When a free-standing (111) film of 4 cation layers cut from polar orthorhombic (Pca21) ZrO2 (polar axis c, with 1 × (OH⁻ added on the positive face and H⁺ added on the negative face) per 46 Å² cell) is calculated with r²SCAN+rVV10 (remark: not checked against measurements), the surface stress component parallel to the 7.17 Å lattice vector (positive = tensile) is 5.01 N/m, the surface stress perpendicular to the 7.17 Å cell edge (tensile positive) is 2.72 N/m and the magnitude of the surface shear stress along the 7.17 Å cell edge is 0.12 N/m.